Simulation summary

## Na₃LaAc₂Te₆ (C2/m)
DFT (r2SCAN) results
mean Ac–neighbor distance (6 nearest neighbors): 3.331 Å
mean La–neighbor distance (6 nearest neighbors): 3.257 Å

## Ac2YTl3Te6 (C2/m)
hybrid DFT (HSE06) results
mean Ac–neighbor distance (6 nearest neighbors): 3.322 Å
mean Y–neighbor distance (6 nearest neighbors): 3.130 Å